crystal	space group	theory	thin-film sensor figure of merit (FOM) under substrate clamping [GV/m]
MgCrP2O7	C2	derived from Berry phases under strain for piezoelectricity (r2SCAN+U, with HSE06's ε∞)	8.1